Calculated properties

According to rev-vdW-DF2, the reaction HfHCpN* → HfCpN* + H* on Hf/N-terminated HfN(100) has a Hf-H bond length in the transition state (breaking bond) of 3.43 Å, a magnitude of the TS imaginary frequency with the slab atoms held fixed of 405 cm^-1, a net Bader charge of the adsorbate at the transition state of -1.08 e and a zero-point energy contribution to the forward activation barrier of -0.07 eV.